Q: What does hybrid DFT (HSE06) give for AlZn2CuSe4 (space group I-42m)?
A: The calculated band gap is 2.2 eV.

Task: estimate the DFT (r2SCAN) result for SnYSb2 (space group P4/mmm).
Answer: calculated band gap 0.0 eV

Task: estimate the hybrid DFT (HSE06) result for Cu3Sc (space group P63/mmc).
Answer: calculated band gap 0.0 eV

Q: What does DD-r²SCANH give for HfZnN2 (space group P3m1) (+4.5% strain applied along the [0001] axis)?
A: The calculated band gap is 3.2 eV.

Q: What does hybrid DFT (HSE06) give for YIr (space group P63/mmc) (remark: doubtful: it relaxed to a cell whose proportions differ from the given one's by over 8%)?
A: The calculated band gap is 0.0 eV.

Q: What does BLYP give for Nb2Cu3Ag (space group P-6m2)?
A: The calculated band gap is 0.0 eV.

Q: What does r²SCAN-L give for In5AlNi2Ir4 (space group I4/mmm)?
A: The calculated band gap is 0.0 eV.

Task: estimate the hybrid DFT (HSE06) result for CaNa2SiSTe3 (space group Cm).
Answer: calculated band gap 1.9 eV

Task: estimate the HISS+SOC result for Ca4LaY3Zn4 (space group Cm).
Answer: calculated band gap 0.0 eV

Q: What does HSE12s+SOC give for Al3CuRh2W2 (space group P4mm) (using the W2Ag2CuAl3 cell parameters)?
A: The calculated band gap is 0.0 eV.

Q: What does WC give for CuSrN (space group P42/mmc)?
A: The calculated band gap is 0.0 eV.

Task: estimate the hybrid DFT (HSE06) result for InCa2KCl6 (space group R3).
Answer: calculated band gap 4.7 eV